Simulation summary

AgAu3Pd2 [C2/m] | DFT (LDA) | density of states within about 0.2 eV of the Fermi energy 0.341 states/eV per atom
ZnFe2LiAs2 [P4mm], In atom occupying a Li lattice site (In(Li)), 1 in 4 | DFT-PBE | ΔE_sub 1.67 eV